Computed values

Within r²SCAN+rVV10, CsKAgNbS4 (Fdd2) is found to have a formation energy of -1.1 eV/atom.